γ-LiFeO2 (I41/amd) was studied in r2SCAN+U, where its density equals 4.40 g/cm³ and its energy above competing phases equals -60 meV/atom. Measurements on LiFeO2 (cubic, Fm-3m) find a density of 4.368 g/cm³ (single crystal).

Within r2SCAN+rVV10, hexagonal SnNb$_3$CsSb$_4$ (P6/mmm) is found to have a density of 6.36 g/cm³, a cohesive energy of 4.35 eV/atom and a states at Fermi level of 0.26 per eV per atom.

Within r2SCAN+rVV10, αII-oxovanadium(V) phosphate is found to have a shear modulus of 52 GPa and a Young's modulus of 119 GPa.

the rhombohedral GaGeSe (0001) surface (R-3m) was studied in r2SCAN+rVV10, where its surface energy equals 0.1 J/m2.

Within DFT (PBEsol), the (112) surface of UCo2B2 (I4/mmm) (no spin) is found to have a surface energy of 2.4 J/m2.

Within DFT (r2SCAN), HfTi2N3 (P-3m1) is found to have a density of 8.55 g/cm³, an energy above competing phases of 37 meV/atom, a cohesive energy of 6.93 eV/atom and a states at Fermi level of 0.36 per eV per atom.

trigonal AlBePSe (P3m1) was studied in hybrid DFT (HSE06), where its theoretical least direct gap equals 3.39 eV and its theoretical band gap with spin-orbit coupling equals 2.67 eV.

the monoclinic ZrEu$_4$N$_4$ (001) surface (C2/m) was studied in DFT (r2SCAN), where its surface energy equals 0.5 J/m2.